Computed values

* non-crystalline SiO2 carrying 4.1 Si-CH3 terminations per nm² of surface, C atom (in C4H10Al; bonded to 3 H and C; one of 2 alike) of reacted AlEt3 (split into C4H10Al (on O) and C2H5 (on Si)), adsorbed at a surface density of 0.69 × 10¹⁴ per cm²: r2SCAN+rVV10 (remark: one small patch, and a learned potential made the glass; other products may be lower) r(C-H) 1.09 Å, carbon–carbon bond length 1.54 Å, vertical distance above the highest heavy atom of the adsorbate-free surface 3.6 Å